BLYP run on cubic Mo3Co (Pm-3n, #223) finished: net moment = 0.3 μB per atom
PBEsol run on Mn2Rh6B (Fm-3m), (111) surface, 8.9 Å film finished: net moment = 0.8 μB per atom